Computed values

Calculations on a pair made of an oxygen vacancy and an oxygen vacancy in sinoite (N<sub>2</sub>OSi<sub>2</sub>) (charge 0, atom: Si with 3 N at 1.75 to 1.76 Å, 1.4 Å from the defect) with r²SCAN ΔSCF (remark: such values missed their lab check; the frozen core may make Si's shifts 10 to 20% too large) yield a core-level Si 2p binding-energy shift (relative to the perfect crystal) of -0.54 eV, an initial-state part of the Si 2p shift (relative to the perfect crystal) of 0.03 eV and a final-state (screening) part of the Si 2p shift (relative to the perfect crystal) of -0.57 eV.
Calculations on H transfer from adsorbed CH<sub>3</sub>CHCH<sub>3</sub> to the Si/Ti-terminated C54-TiSi<sub>2</sub>(131) surface (unit cell with a < b < c) to give CH<sub>3</sub>CCH<sub>3</sub>* and H* with optB88-vdW//rev-vdW-DF2 (remark: the same calculation in rev-vdW-DF2 missed its lab check) yield an activation barrier from the adsorbed reactant of 0.78 eV.
Calculations on the reaction MoO2Cl2 → MoOCl2* + O* at a full inhibitor layer of acetic acid (bound by AcOH → C2H3O2* + ½ H2; 7.4 per nm²) on bare W(110) (1.48 nm² cell) with optB88-vdW//r²SCAN+rVV10 (remark: not checked against measurements; from a constrained structure, not a true saddle; the inhibitors move aside, over an unknown barrier; the top may be a constrained point on the way into the layer) yield a transition-state energy (relative to the separated reactants) of 1.60 eV and a shift of the transition-state energy by the inhibitor (inhibited less uninhibited surface, each at its best site) of 5.89 eV.
With r²SCAN on r²SCAN+rVV10 geometries, we obtain for reacted WCl6 (split into Cl5W (on Ir and O) and Cl (on Ir)) on (111) surface of iridium with 25% of its fcc hollows occupied by oxygen in a 2×2 superstructure (θ = 0.98 nm⁻²) (remark: other products may be lower) a work function with the adsorbate of 5.91 eV.
With HSE06 on r²SCAN geometries, we obtain for the 4H polytype of SiC (P6₃mc) in which antimony occupies 1.56% of the carbon sites (7.6×10²⁰ dopants per cm³) (charge-neutral periodic doping, hexagonal site bonded to 4 silicon atoms, cell fixed to the undoped r2SCAN lattice, dopant site symmetry 3m, no spin-orbit interaction) (remark: this method missed its lab check; another form is close in energy, and other methods may prefer it) an optical effective mass of the electrons of 0.415 m_e and a unscreened plasma energy of 1.58 eV.
Calculations on Ru migration by the vacancy mechanism in NbC in Fm-3m (on C's site, paired with a vacancy of C) with PBEsol on r²SCAN geometries (remark: not checked against measurements; the ideal crystal is unstable in this method) yield a solute-vacancy binding energy (positive if they attract) of 0.04 eV.
Calculations on the gas-phase dissociation SiMe(NMe2)2 → SiMe(NMe2) + NMe2 with B2GP-PLYP-D3(BJ)//ωB97X-D3(BJ) (remark: not checked against measurements) yield a bond dissociation energy at 0 K of 2.26 eV.
Calculations on the removal of one surface atom as TiF2(g) on TiN(111), with a full layer of O in the places of the next N, after adsorbing 12.9 F per nm² (0.93 nm² supercell) with r²SCAN+rVV10 (remark: not checked against measurements; a rebuilt layer, which a real surface needn't reach; an upper bound) yield a removal energy (at the easiest site found, with any ligands taken from the surface) of 5.91 eV.
With scalar-relativistic MP2, we obtain for an isolated neutral Sr–Re atom pair (state: lowest found, energy reference: free atoms) (remark: not checked against measurements; lacks spin-orbit coupling, which matters here) an interaction energy (2 Å apart) of 2.437 eV, an interaction energy (2.2 Å apart) of 1.509 eV, an interaction energy (2.4 Å apart) of 1.325 eV and an interaction energy (2.6 Å apart) of 0.635 eV.
With CCSD(T)//PBE0-D3(BJ), we obtain for the gas-phase reaction CH3CH(OH)CH2NCH2 → CH3CH(CH2)OH + CH2N (remark: not checked against measurements) a reaction enthalpy at 298 K of 316.1 kJ/mol.
With r²SCAN + Landauer transport, we obtain for the B20 CoSi(001) / one sheet of graphene / B20 CoSi(001) junction (listed from the bottom up, matched at 4:15:4 surface cells, strained by up to 1.5%, each crystal's close-packed rows turned from the last one's by 7° then 7°, taking the sheet's zigzag rows) (remark: this method missed its lab check on sharp joins of pure metals; an idealized interface; sensitive to the cell, as the crystal has few channels; its magnetic state is unsure; a lower structure may exist) a specific resistance of one spin channel alone (spin up) of 1420 fΩ m² and a specific resistance of one spin channel alone (spin down) of 1710 fΩ m².
Calculations on a phosphorus-for-oxygen substitution in low quartz (O<sub>2</sub>Si) (global-minimum configuration found for each charge state) with r²SCAN (remark: the spin is unsure; not checked against measurements) yield a relaxation volume (charge +1, Fermi level at the valence band top) of 19.7 Å³ and a relaxation volume (charge +1, Fermi level at the conduction band bottom) of 34.6 Å³.
Calculations on the gas-phase reaction SeMe(OEt) → SeMe + OEt with ωB97M(2)//PBE0-D3(BJ) (remark: not checked against measurements) yield a bond dissociation enthalpy at 298 K of 229.0 kJ/mol.
Calculations on an In atom (bonded to 6 O; 3.72 Å from the defect) at interstitial H (charge -1; as H on metal; nearest metals In at 1.8 Å, Ga at 2.0 Å, Ga at 2.6 Å, Zn at 2.8 Å and In at 3.4 Å) in In-Ga-Zn oxide (amorphous, 5:1:3 metal atomic ratio) with HSE06 on r²SCAN geometries (remark: such values missed their lab check, which had only other elements; a learned potential made the glass; usually not the lowest form at this charge) yield a quadrupole coupling C_Q of ¹¹⁵In of 207 MHz.
Calculations on a Zn atom (neighbours O at 1.89, 1.95 and 1.96 Å; nearest metal Ga at 2.94 Å; 3.89 Å from the defect) at an O vacancy (charge +1; the missing O was bonded to 1 Ga and 3 Zn; nearest metals Ga at 1.9 Å, Zn at 2.2 Å, Zn at 2.3 Å, Zn at 2.5 Å and Zn at 3.5 Å) in amorphous Ga-Zn mixed oxide with a molar Ga-to-Zn ratio of 1:2 with r²SCAN (remark: not checked against measurements; a learned potential made the glass; it may ionize in a larger cell; the isotropic part lacks core polarization; this form is never the stable one in HSE06) yield an isotropic ⁶⁷Zn hyperfine coupling of 27.6 MHz, a principal ⁶⁷Zn hyperfine value (smallest in size) of 27.0 MHz, a principal ⁶⁷Zn hyperfine value (middle in size) of 27.3 MHz and a principal ⁶⁷Zn hyperfine value (largest in size) of 28.5 MHz.
With CCSD(T)//ωB97X-D3(BJ), we obtain for the gas-phase dissociative ionization e⁻ + InMe2(NCO) → InMe2 + NCO⁺ + 2 e⁻ (remark: not checked against measurements) a thermochemical threshold energy at 0 K of 15.92 eV.
Calculations on an In atom (bonded to 4 O at 2.05 to 2.10 Å) in amorphous In-Ga-Zn oxide (In:Ga:Zn = 4:1:1) (defect-free, quenched sample 3) with r²SCAN (remark: such values missed their lab check, which had only other elements; a learned potential made the glass) yield a quadrupole coupling C_Q of ¹¹⁵In of 64 MHz and a field-gradient asymmetry η of 0.81.
Calculations on a Zn atom (bonded to 5 O; 3.59 Å from the defect) at an O vacancy holding two H (charge 0; as two H on metals; the missing O was bonded to 1 In, 2 Ga and 1 Zn; nearest metals Zn at 1.9 Å, Ga at 2.0 Å, In at 2.2 Å, Ga at 3.0 Å and Ga at 3.2 Å) in In-Ga-Zn oxide (amorphous, 1:2:1 metal atomic ratio) with r²SCAN (remark: such values missed their lab check; a learned potential made the glass; includes a lasting rearrangement of the glass) yield a quadrupole coupling C_Q of ⁶⁷Zn of -22.9 MHz and a field-gradient asymmetry η of 0.66.
Calculations on the reaction RuH2* + H* → RuH* + H2* on Al-terminated RuAl(100) with r²SCAN+rVV10//rev-vdW-DF2 (remark: this method puts whole depositions too far uphill) yield a reaction energy (each species adsorbed separately) of 1.17 eV.
Calculations on LaPdSn2 in Cmcm (r2SCAN structure, axes a < c < b) with HSE06 + Boltzmann transport with a constant mean free path (remark: the same calculation in r2SCAN missed its lab check; a component's sign depends on the scattering that is assumed; so anisotropic that a polycrystal's value can lie far from the mean) yield an ordinary weak-field Hall coefficient at 295 K (negative if electron-like) (field along a) of 8.39 ×10⁻¹⁰ m³/C, an ordinary weak-field Hall coefficient at 295 K (negative if electron-like) (field along b) of 1.76 ×10⁻¹⁰ m³/C, an ordinary weak-field Hall coefficient at 295 K (negative if electron-like) (field along c) of -0.163 ×10⁻¹⁰ m³/C and an ordinary weak-field Hall coefficient at 295 K (negative if electron-like) (averaged over directions) of 3.33 ×10⁻¹⁰ m³/C.
With binary-encounter-Bethe (BEB) theory on Hartree-Fock orbitals with an ωB97M-V threshold, we obtain for gaseous ClF4 (name: chlorine tetrafluoride) (remark: not checked against measurements) a peak total electron-impact ionization cross section of 6.41 Å² and an electron energy at the peak of the ionization cross section of 122 eV.
Calculations on the reaction C6H15OSi* + H* → C6H16OSi at a full inhibitor layer of butyl(dimethylamino)dimethylsilane (bound by SiMe2(nBu)(NMe2) + H* → SiC6H15* + C2H7N; 2.5 per nm²) on non-crystalline HfO<sub>2</sub> with 6.7 surface OH groups per square nanometer (surface cell area 1.19 nm²) with r²SCAN+rVV10 (remark: this method missed its lab check on layers' densities and losses; one patch of a glass that a learned potential made) yield a reaction energy (to the adsorbed products) of 0.27 eV.
Calculations on the reaction Al* + 3 F* + 2 Hacac(g) → Al vacancy + AlF(acac)2(g) + 2 HF(g) at a top Al atom (originally bonded to 5 F) on α-AlF<sub>3</sub>(11-20) (1.39 nm² supercell) with RPBE//r²SCAN+rVV10 (remark: r2SCAN+rVV10 missed its lab check on which materials etch) yield an overall reaction energy per atom removed of 1.72 eV.
Calculations on the reaction 3 Ir(Me-amd)(CO)2(g) + 5 SiH4(g) → Ir3Si5(s) + 3 CH3CHNCH3(g) + 3 HCN(g) + 6 CO(g) + 23/2 H2(g) (Me-amd: N,N'-dimethylacetamidinate) with rev-vdW-DF2 (remark: this method missed its lab check, putting depositions too far uphill) yield an electronic reaction energy of 3.44 eV, a reaction free energy with each gas at 1 bar (200 °C) of -7.22 eV, a reaction free energy with each gas at 1 bar (300 °C) of -9.14 eV and a reaction free energy with each gas at 1 bar (400 °C) of -11.09 eV.
Calculations on surface decomposition of CH<sub>3</sub>O* to CH<sub>3</sub>* + O* on the Si termination of Mo<sub>3</sub>Si(110) with optB88-vdW//rev-vdW-DF2 (remark: the same calculation in rev-vdW-DF2 missed its lab check) yield an activation barrier from the adsorbed reactant of 1.59 eV.
With r²SCAN, we obtain for O-deficient site (V_O) with added N close to the a-Al<sub>2</sub>O<sub>3</sub>/a-InGaZnO<sub>4</sub> interface (depth in a-InGaZnO<sub>4</sub> = 2.4 Å, relative to interface 1) (remark: one site in one model; a metastable level in HSE06; the glass itself may hold the carrier; the same calculation in HSE06 missed its lab check) a transition level above valence band of amorphous InGaZnO4 (0/-1) of 0.87 eV.
With r²SCAN+rVV10, we obtain for wurtzite AlN with Y on 25% of the cation sites, with the dopants filling whole columns along c (stress-free, Al36Y12N48 cell, single domain) (remark: not checked against measurements) a piezoelectric constant e33 of 1.81 C/m², a piezoelectric constant e31 of -0.68 C/m², a piezoelectric constant e15 of -0.43 C/m² and a piezoelectric constant e31,f of a clamped film of -1.35 C/m².
Calculations on the aqueous oxidation of the Si-Si bond of SiF-Si at a corner of a ten-atom cage cut from silicon and capped with H, as on a (111) face (a cluster model of silicon) by HO2⁻ (3 extra explicit H2O, [etchant] = 1 M, multistep oxidation pathway) with ωB97M-V/SMD//B3LYP-D4 (remark: this method missed its lab check; no saddle was found, so a constrained structure stands in for it) yield an electronic energy of the second transition state relative to the separated reactants (Si-Si breaks) of -55.3 kJ/mol.
With LAK + Boltzmann transport, we obtain for MnP-structured PtSi(010) with 1 O adatom/cell (cell cross-section parallel to the surface: 134 Å²) (remark: the same calculation in r2SCAN missed its lab check on pure metals) a diffuseness 1 - p of electron scattering (share of drift momentum lost, 0 if specular) of 0.713, an added resistivity times thickness per surface of a thick film (averaged over current directions) of 20.42 μΩ cm nm, an added resistivity times thickness per surface of a thick film (current along [100]) of 20.28 μΩ cm nm, an added resistivity times thickness per surface of a thick film (current along [001]) of 20.57 μΩ cm nm, a diffuse-scattering cross-section per defect of 52.6 Å² and a rise in resistivity times thickness over the clean surface's, scaled to one defect per nm² of 15.08 μΩ cm nm.
Calculations on (3-aminopropyl)triethoxysilane adsorbed on Ru(0001), with a quarter layer of O in hcp hollows (2×2) (molecular adsorption, coverage 0.57 nm⁻²) with r²SCAN+rVV10 yield a deformation energy of the surface of 0.18 eV, a deformation energy of the adsorbate of 0.52 eV, an interaction energy of the deformed adsorbate and surface of -3.59 eV and a nonlocal dispersion term of the adsorption energy of -1.26 eV.
With GGA-PBEsol, we obtain for the close-packed A-step edge (square microfacet) on the (111) face of cubic Pb in Fm-3m, No. 225 (vicinal (223), 14.1 Å terraces, step height 1 ML, no reconstruction, avg. over Pb sites with CN = 9 for r<sub>cut</sub> = 4.18 Å) an outward displacement from the bulk site (normal to the vicinal surface) of -0.07 Å and a mean change in its bond lengths from the bulk of -1.2 %.
With CCSD(T)//ωB97X-D3(BJ), we obtain for the gas-phase oxygen atom transfer reaction MoOCl<sub>3</sub> + CO → MoCl<sub>3</sub> + CO<sub>2</sub> (remark: the same calculation in ωB97M-V missed its lab check on activation energies; its basis overbinds saddles with such heavy atoms, so the barrier is probably too low) an activation enthalpy at 298 K (from separated reactants, doublet path) of 150.8 kJ/mol.